DFT results

Q: What does transition-state theory on optB88-vdW//r2SCAN+rVV10 give for the reaction HfCl4 → HfCl3* + Cl* at a full inhibitor layer of pinacolborane (bound by HBpin → BC6H12O2* + ½ H2; 2.7 per nm²), less one molecule per cell, on clean (110) surface of tungsten (1.48 nm² supercell, gas pressure 10 Pa) (remark: not checked against measurements; the inhibitors move aside, over an unknown barrier; the product can fall back, so it assumes a further step that takes 1 s; with estimated vibrations)?
A: The log10 of the net rate per site in s⁻¹ at 150 °C, ignoring competing reactions is -2.6, the log10 of the net rate per site in s⁻¹ at 250 °C, ignoring competing reactions is -2.0 and the log10 of the net rate per site in s⁻¹ at 350 °C, ignoring competing reactions is -1.6.

Task: estimate the transition-state theory on optB88-vdW//r2SCAN+rVV10 (no better than guessing on published processes) result for the initial uptake of bis(ethylcyclopentadienyl)ruthenium with no inhibitor on bare Ru(0001) relative to amorphous Si3N4 carrying F (4.3 nm⁻²) and NH (4.3 nm⁻²) (p_precursor = 10 Pa) (remark: r2SCAN+rVV10 missed its lab check on sticking probabilities; first steps on ideal surfaces, not a film's selectivity; one patch of a glass that a learned potential made; the limits are for a further step that takes 1 s or no time; the slab has a lower form; this approach missed its lab check on selectivity; uptake on Ru(0001) may be too high).
Answer: lower limit of the decimal logarithm of the uptake rate on Ru(0001) relative to that on fluorine-treated Si3N4 at 150 °C 20.5 and log10 uptake-rate ratio Ru(0001) / fluorinated Si3N4, upper limit, at 150 °C 23.3

Q: What does optB88-vdW//r2SCAN+rVV10 give for the reaction [C6H6N]* + HfCp2Me2 → Me* + [C6H6N]Hf(C5H5)2Me (HfCp2Me2 = bis(cyclopentadienyl)dimethylhafnium) at a full inhibitor layer of aniline (bound by aniline → C6H6N* + ½ H2; 5.4 per nm²), less one molecule per cell, on clean (111) surface of copper (1.48 nm² supercell) (remark: not checked against measurements; a surface atom is drawn up, over an unknown barrier)?
A: The ΔEr for forming the adsorbed products from the non-interacting reactants is -0.03 eV and the net reaction energy with reactants and products at infinite separation is 1.36 eV.

Q: What does r2SCAN+rVV10 give for bis(ethylcyclopentadienyl)ruthenium adsorbed on a full inhibitor layer of 1,3-diisopropylimidazol-2-ylidene (bound by IiPr → C9H15N2* + ½ H2; 1.7 per nm²) on clean TiN(100) surface (1.78 nm² supercell)?
A: The shortest distance from the molecule's C to an inhibitor's H is 2.64 Å, the height of the precursor Ru atom above the topmost heavy atom of the undisturbed layer is 1.6 Å and the net Bader charge of the adsorbed molecule is -0.02 e.